{"formula": "C15 ZrCo2", "sg": "Fd-3m, #227", "case": "neutral vacant zirconium site, supercell of 24 atoms, under cobalt-rich conditions", "xc": "r²SCAN", "E_form [eV]": 1.26}